Computed values

Within DFT (PBEsol), the (010) surface of Sn2GeSi (Cm) (8.3 Å film) is found to have an average distance from each atom to its closest neighbor of 2.610 Å, a slab thickness between the outermost nuclei of 5.663 Å and a minimum atomic pair distance r_min of 2.455 Å.

Within DFT (PBE), the (100) surface of CoCuSi2 (Pmn21) (5.1 Å film) is found to have an E_surf of 1.6 J m-2.

The (100) surface of Ga4 Sr1 (#139) (t_film = 8.8 Å) was studied in DFT (PBEsol), where its WF equals 3.8 eV.

A neutral Zr vacancy defect in C1 Hf2 N3 Zr2 (#164) (calculated in a cell of 32 atoms) was studied in DFT (PBEsol), where its mean outward relaxation of the nearest neighbours around the defect equals 0.105 Å and its largest host-atom relaxation distance equals 0.109 Å.